aluminum gallium nitride AlGa3N4, free-standing 2D crystal / r²SCAN (remark: doubtful: the cell and its end members may not have kept one structure) / mixing energy relative to isostructural AlN and GaN sheets: 2.141 meV/atom
aluminum gallium nitride Al3GaN4, free-standing 2D crystal / HSE (remark: doubtful: it includes the strain energy of another functional's geometry) / mixing energy relative to isostructural AlN and GaN sheets: 2.416 meV/atom